Simulation summary

According to DFT-r2SCAN, Sr4Ga(CN2)N3(0 1 0) surface (#14) (top layer half a layer of Sr, then Sr) has a calculated surface band gap of 0.84 eV. According to DFT-HSE06, substitutional calcium on the aluminum site neighboring substitutional beryllium on the aluminum site in AlN has a net spin magnetic moment m_s at defect charge 0 of 0 Bohr magnetons, a net spin magnetic moment m_s at defect charge -1 of 1 Bohr magnetons and a net spin magnetic moment m_s at defect charge -2 of 0 Bohr magnetons. According to DFT-HSE06, substitutional chlorine on the oxygen site in Pr5Si2O8(SeO3)3F (#2) (site 2i at 0.36 0.67 0.09) (remark: 4f levels left out) has a trap level E_t − E_v (+1/0) of 2.24 eV, a trap depth E_c − E_t (+1/0) of 3.34 eV, a trap level E_t − E_v (0/-1) of 2.94 eV and a trap depth E_c − E_t (0/-1) of 2.64 eV. At the DFT-HSE06 level, substitutional nitrogen on the sulfur site neighboring substitutional chlorine on the sulfur site in 2H-WS2 (#194) (remark: shallow levels aren't counted) shows an equilibrium charge state over the whole gap of 0 e.